Formula  Symmetry  System  Functional  Result
WMnBaO6  P312  neutral Vac_O, 27-atom host supercell  PBEsol+DMFT  largest lasting moment of a d shell in the paramagnet 3.853 μB; largest instantaneous moment of a d shell 3.945 μB
BiPtHf6  Pm-3  -  r²SCAN  density of states within about 0.4 eV of the Fermi level 0.777 states/eV per atom
GaZr3N2  P63/mmc  P_N, 1/12 substitution  HSE  density of states within about 0.4 eV of the Fermi level 0.339 states/eV per atom
NdAl3B4O12  R32  neutral Al vacancy, 40-atom cell, from the pure elements  SevenNet-l3i5+D3(BJ) (machine-learned potential)  formation energy 12.88 eV
Pd3Se4  I41/amd  Cl_Se, 1/16 substitution  r2SCAN+SOC  density of states within about 0.4 eV of the Fermi level 0.514 states/eV per atom
Cs4Cu2SbBi  Amm2  neutral Vac_Sb, 32-atom host supercell  GGA-PBEsol  net spin moment of the cell 0.996 μB; largest spin moment on one atom 0.027 μB
InSiTe3  P-31m  W_Si, 1/6 substitution  rVV10  calculated gap between filled and empty levels 0.000 eV
ZnAu2Pd9  P4/mmm  Ag_Pd (site 2 of 4), 1/36 substitution  GGA-PBEsol  substitution energy -0.06 eV